Computed values

PBEsol+DMFT run on Sb1 Sn1 V2 (space group Pmma, orthorhombic), 2/2 superlattice finished: largest lasting magnetic moment of any d shell in the paramagnetic regime = 0.351 μB, largest instantaneous d-shell moment m_inst = 1.940 μB, quasiparticle mass enhancement = 1.387
HSE06 run on Al2 Nb1 Ti1 (space group P4/mmm, tetragonal), 2/2 superlattice finished: ΔEf = -0.42 eV/atom
PET-OMAD-S (machine-learned potential) run on Cu3Ru3Ir2 (space group P-6m2), 1 + 1 superlattice finished: ΔEf = 0.19 eV/atom
PBEsol+SOC run on Fe1 Mn1 Si1 V1 (space group F-43m, cubic), 1/1 superlattice (remark: not the ground state) finished: density of states within about 0.4 eV of the Fermi energy = 0.990 states/eV per atom, largest atomic spin magnetic moment = 1.931 μB, magnitude of the largest atomic orbital magnetic moment = 0.037 μB
WC run on Cr1 Mn1 Ti4 (space group Cmme, orthorhombic), 2/2 superlattice finished: computed band-gap energy = 0.00 eV
SevenNet-l3i5 (machine-learned potential) run on Th2CuAgAsPO2 (space group Pmm2), 1 + 1 superlattice finished: max. Γ phonon freq. (computed cell) = 394.1 cm⁻¹
PBEsol run on ordered CdSe0.25Te0.75 (space group R3m, rhombohedral) finished: V/N = 32.7 Å3/atom
BEEF-vdW run on C1 Zr4 (space group Pm-3m, cubic) finished: ΔEf = -0.27 eV/atom
HSE06 run on La2NiPtGe4 (space group C2/m), 2 + 2 superlattice finished: density of states within about 0.4 eV of the Fermi energy = 0.336 states/eV per atom
r2SCAN run on Ag1 Au1 Ba1 Cu1 Pt2 (space group Cccm, orthorhombic), 1/1 superlattice finished: ΔEf = -0.38 eV/atom
HSEsol run on Cu2 Ge1 Se2 Te1 (space group Cmc21, orthorhombic) finished: median photon energy hν for optical transitions = 3.601 eV
PBEsol run on Eu1 K1 O2 (space group R-3m, rhombohedral) finished: V/N = 16.5 Å3/atom
PBEsol run on As1 Cd1 Fr1 (space group P-6m2, hexagonal) finished: ΔEf = -0.33 eV/atom
r2SCAN run on YS2 (yttrium disulfide) (space group Immm, orthorhombic) finished: ΔEf = -2.00 eV/atom
HSE06 run on CsTlPdSe2 (space group Imm2) finished: ΔEf = -0.74 eV/atom
optB86b-vdW run on Cu1 Li1 Ru2 Sc4 (space group P4/mmm, tetragonal), 1/1 superlattice finished: computed band-gap energy = 0.00 eV